First-principles data

Calculations on solute Ti atoms in cubic tungsten mononitride [Pm-3m] (Δμ_i ≤ 0 and vacancy E_f ≥ 0 as the only bounds on the rich limits, no limits from other compounds) with optB86b-vdW on r2SCAN geometries (remark: not checked against measurements; this route is in doubt) yield an equilibrium interstitial diffusion activation energy Q in the W-rich limit, measured from its lowest-energy site of 6.16 eV and an equilibrium interstitial diffusion activation energy Q in the N-rich limit, measured from its lowest-energy site of 6.16 eV.

With PBE0-D3(BJ), we obtain for the gas-phase reaction Pt(CO)3(SMe2) → Pt(CO)2(SMe2) + CO (remark: not checked against measurements) a bond dissociation enthalpy (BDE) at 298 K of 70.3 kJ/mol and a reaction entropy at 298 K and 1 bar of 143 J/(mol K).

With rev-vdW-DF2, we obtain for c-C(CH2CH3)CH2CH2CH2CH2/Ru(10-15) a nearest surface Ru distance from adsorbate C of 2.14 Å, a nearest surface Ru distance from adsorbate H of 1.83 Å, a r_max(C–C), adsorbate-internal bonds of 1.54 Å and a d(C–H) in the adsorbate of 1.23 Å.

Calculations on the reaction OctPO3H2 → C8H18O3P* + H* (by O-H scission; OctPO3H2 = octylphosphonic acid) on clean W(110) (1.48 nm² periodic slab model) with r2SCAN+rVV10 (remark: crowded by its periodic images) yield an O–H separation at the saddle point for the bond that breaks of 1.14 Å, a TS imaginary frequency (lower bound) of 665 cm-1 and a zero-point energy difference between the transition state and the separated reactants of -0.18 eV.

With LDA, we obtain for rock-salt Zn0.67Mg0.33O with 8.33% Y substitution and 4.17% compensating cation vacancies (both per cation site) (stress-free, Zn26Mg16Y4O48 SQS supercell, one configuration) (remark: not checked against measurements) a unit-cell parameter a of 4.254 Å.

Calculations on an oxygen divacancy in zinc(II) oxide (total magnetic moment 0 μB for q = +2 and 1 μB for q = +1) with HISS (remark: one charge is never the lowest (negative U); such values missed their lab check) yield a vertical defect-to-conduction-band transition energy, initial charge +1 of 1.99 eV and a vertical photoluminescence energy for hole capture at charge +1 of 1.47 eV.

Calculations on interstitial H next to an O interstitial in monoclinic zirconium dioxide [P21/c] (charge 0, spin 1/2, about C1 symmetry, nucleus: O with 3 Zr at 2.04 to 2.13 Å, 2.38 Å from the atom with the most spin) with r2SCAN on HSE06 geometries (remark: this charge is never the stable one) yield an electric quadrupole interaction constant eQV_zz/h of O-17 of 0.83 MHz and a spin density integrated over the atom's Voronoi cell of 0.081 electrons.

Calculations on HNMe2 adsorbed on bare cubic TaN(100), distorted (adsorbed without dissociation, 0.65/nm²) with rev-vdW-DF2 (remark: the thin slab distorts; the surface is metastable, as it has a lower form) yield a minimum N-Ta distance between adsorbate N and surface Ta of 2.35 Å.

Calculations on the reaction Si-O + NH3 → Si-NH2 + H-O of one molecule with one Si-O bond in methylated silica glass (SiCOH) with three Si atoms per methyl group (simulation cell Si30C10O55H30) (single 1.62 Å bond picked for low TS energy, attacked Si 4-fold coordinated by O, leaving O 2-fold coordinated by Si, bond angle at that O 122°) with r2SCAN+rVV10 (remark: not checked against measurements; the glass is a bond-switching model; the starting state may be no true minimum) yield an energy of the pre-reaction complex relative to the gas-phase molecule and the bare glass of -0.40 eV.

With HSE06, we obtain for near-interfacial O_i defect in an a-HfO2/a-InGaZnO4 stack (at a depth of 3.9 Å in amorphous HfO2 from interface 1, bonded to 3 Hf + 1 O for q = +2 and to 3 Hf for q = -2) (remark: one site in one model; a metastable level; the glass itself may hold the carrier; not converged with the cell's size; this method missed its lab check) a thermodynamic charge-state transition energy (+1/0) measured from the valence band top of amorphous InGaZnO4 of 1.86 eV, an E_C − E_t (+1/0, a-InGaZnO4) of 0.76 eV, a thermodynamic charge-state transition energy (+1/0) measured from the valence band top of amorphous HfO2 of 1.49 eV and an E_C − E_t (+1/0, a-HfO2) of 4.06 eV.

Calculations on the gas-phase dissociation Sn(OH)(Me-amd) → Sn(OH) + Me-amd (Me-amd: N,N'-dimethylacetamidinato) with PBE0-D3(BJ)//ωB97X-D3(BJ) (remark: not checked against measurements) yield a bond dissociation energy at 0 K of 3.40 eV.

With PBEsol (partly with r2SCAN force constants) + T-matrix and Boltzmann transport, we obtain for F on P's site in zinc-blende AlP [F-43m] (charge +2, F relaxed off the site, no free-carrier scattering, 1e20 defects/cm³) (remark: the same calculation in r2SCAN missed its lab check on dopants that give free carriers; the defect's scattering is probably a little low) a κ_L (300 K, defect IFC perturbation only) of 34.4 W/(m K).